Calculated properties

We ran DFT (PBE) on a sheet of Sn3GeS2Se6 (remark: doubtful) and found that its electron affinity χ is 5.35 eV.
We ran DFT (PBEsol) on the (11-20) surface of InGaSb2 in P3m1 (4.5 Å film) and found that its electron affinity χ is 3.81 eV.
When tetragonal indium monotelluride(1 0 1) surface in I4/mcm, no. 140 (11.1 Å slab) is calculated with DFT-LDA, the electron affinity χ is 4.36 eV.
We ran DFT (PBEsol) on zinc-blende aluminum phosphide(1 1 0) surface (11.6 Å slab) and found that its electron affinity χ is 4.60 eV.
When SiGe(11$\bar{2}$0) surface in P3m1, no. 156 (film thickness: 4.0 Å, termination: H) is calculated with r2SCAN meta-GGA, the electron affinity χ is 2.73 eV.
In the lab, BN (cubic, F-43m) shows an electron affinity of -0.3 eV. When w-boron nitride(10$\bar{1}$0) surface in P6$_3$mc, no. 186 (15.5 Å slab) is calculated with HSE06@PBE, the electron affinity χ is 1.99 eV.
When Zn$_2$SeTe(11$\bar{2}$0) surface in P3m1, no. 156 (6.3 Å slab) is calculated with r2SCAN meta-GGA, the electron affinity χ is 3.32 eV.
When the (10-10) surface of CuH in P63mc (7.3 Å film) is calculated with DFT (PBEsol), the electron affinity χ is 4.08 eV.